{"formula": "TaW2MoS8", "sg": "Pmm2", "case": "substitutional Nb on the W site (site 1 of 2), 25% Nb", "xc": "r2SCAN+rVV10", "density of states within about 0.4 eV of the Fermi level [states/eV per atom]": 0.306}
{"formula": "orthorhombic MgSiN2", "sg": "Pna21", "case": "(010) surface, 16.2 Å film", "xc": "SCAN", "remark": "doubtful: it includes the strain energy of another functional's geometry", "surface energy [J/m2]": 2.2}
{"formula": "YSc2N3", "sg": "Cmcm", "case": "(001) facet, 4.7 Å film", "xc": "DFT-r2SCAN", "electron affinity [eV]": 2.1}
{"formula": "Si2GeSn", "sg": "P-4m2", "case": "neutral Si vacancy, 32-atom cell, from the pure elements", "xc": "AM05", "remark": "doubtful: it includes the strain energy of another functional's geometry", "defect formation energy [eV]": 1.8}
{"formula": "Sc2AlN3", "sg": "Cmc21", "xc": "DFT-PBE", "theoretical smallest direct gap [eV]": 0.815}
{"formula": "aluminum antimonide (AlSb)", "measured": "band gap 1.63 eV (300 K)", "xc": "HSE06@PBE", "theoretical band gap [eV]": 1.8}
{"formula": "Nb2AsP", "sg": "Imm2", "xc": "DFT-PBEsol", "energy of formation [eV/atom]": -0.9}
{"formula": "KO3Cl", "case": "(010) surface slab, about 8 Å thick, with S for the outermost O", "xc": "HSE06@PBE", "ionization energy [eV]": 7.0}